## TaWN2 in Cmc21, orthorhombic, (110) surface, 4.1 Å thin film
HISS results
remark: doubtful: it includes the strain energy of another functional's geometry
surface energy: 2.82 J/m²

## NpSeO5, Sc-for-Np substitution in a sheet, 1 out of 4
PBEsol+U+SOC results
electron affinity: 6.17 eV

## BaAuIn2Si in I4mm, tetragonal, (100) surface, 9.2 Å thin film
DFT-HSE06 results
work function: 3.60 eV

## Zr3Co2Ga4 in P-6, hexagonal, Ir-for-Co substitution (next to 3 Ga and 6 Zr), 1 out of 6
DFT-r2SCAN results
remark: doubtful: two programs disagree under PBEsol
lattice constant a: 6.669 Å
lattice constant c: 3.799 Å

## Ge3C2 in Imm2, orthorhombic, (110) surface, 8.1 Å thin film
DFT-PBEsol results
electron affinity: 4.56 eV

## In6NAs5 in Cm
DFT-PBEsol results
computed gap between filled and empty levels: 0.017 eV

## Ba2CuGa3Ge4 in P-4m2, neutral H interstitial, 30-atom cell, from the pure elements
PET-OMat-S (machine-learned potential) results
formation energy: 0.19 eV

## Ca2CdAsBi in Cmc21, orthorhombic, (110) surface, 8.6 Å thin film
DFT (LDA) results
ionization energy: 3.27 eV